[r2SCAN+rVV10] Pd7Se2(10-1)/ZnAs(100): shortest distance across = 2.42 Å, interface dipole = -0.17 eV
[r2SCAN+rVV10] LaH2(110)/ZnSiAs2(110): shortest distance across = 1.79 Å, interface dipole = -2.51 eV
[r2SCAN+rVV10] Co2MnSi(111)/CaF2(111): shortest distance across = 2.06 Å, interface dipole = 1.15 eV
[r2SCAN+rVV10] NdTe(100)/BaGeF6(10-10): shortest distance across = 2.63 Å, interface dipole = 0.35 eV
[r2SCAN+rVV10] Bi(0001)/orthorhombic BaTiO3(010): shortest distance across = 3.03 Å, interface dipole = 0.18 eV
[r2SCAN+rVV10] ThNi2(0001)/Cs2PbCl6(111): shortest distance across = 3.02 Å, interface dipole = -1.90 eV
[r2SCAN+rVV10] Mo5Si3(110)/Sn2S3(001): shortest distance across = 2.27 Å, interface dipole = -0.35 eV
[r2SCAN+rVV10] Nb5N6(0001)/WSe2(0001): shortest distance across = 2.63 Å, interface dipole = -0.62 eV
[r2SCAN+rVV10] Fd-3m HfW2(110) on P3121 Te(10-10): shortest distance across = 2.65 Å, interface dipole = -0.44 eV
[r2SCAN+rVV10] Fe3C(010)/tetragonal GeO2(101): shortest distance across = 1.87 Å, interface dipole = -0.97 eV
[r2SCAN+rVV10] NiSi(111)/Li3TaO4(001): shortest distance across = 1.73 Å, interface dipole = 0.73 eV
[r2SCAN+rVV10] Sn(110)/PtS2(0001): shortest distance across = 2.87 Å, interface dipole = -0.80 eV
[r2SCAN+rVV10] Hf3Si2(100)/SrNb2O6(101): shortest distance across = 2.01 Å, interface dipole = -0.86 eV
[r2SCAN+rVV10] TiAl(101)/Mg3P2O8(011): shortest distance across = 1.96 Å, interface dipole = -0.05 eV
[r2SCAN+rVV10] P42/mnm TaO2(100) on P-3m1 SrMg2As2(0001): shortest distance across = 1.97 Å, interface dipole = 1.16 eV
[r2SCAN+rVV10] P63/mmc Os(0001) on R-3m GeSb2Te4(0001): shortest distance across = 2.63 Å, interface dipole = 1.04 eV
[r2SCAN+rVV10] Ni3P(100)/tetragonal GeO2(100): shortest distance across = 1.89 Å, interface dipole = -1.00 eV
[r2SCAN+rVV10] P63/mmc Ti3SiC2(0001) on Fm-3m CaF2(110): shortest distance across = 2.10 Å
[r2SCAN+rVV10] Pt2Si(100)/NdSF(001): shortest distance across = 2.42 Å, interface dipole = 0.53 eV
[r2SCAN+rVV10] CuS2(100)/PbS(100): shortest distance across = 2.97 Å, interface dipole = 0.81 eV
[r2SCAN+rVV10] CdP2(010)/Bi12SiO20(100): shortest distance across = 1.64 Å
[r2SCAN+rVV10] LuS(100)/Lu2WO6(100): shortest distance across = 2.06 Å, interface dipole = -0.92 eV
[r2SCAN+rVV10] Pm(0001)/InSe(0001) [P63/mmc]: shortest distance across = 2.74 Å, interface dipole = -1.68 eV
[r2SCAN+rVV10] InTe(111)/hexagonal CdSe(0001)A: shortest distance across = 2.83 Å, interface dipole = -0.66 eV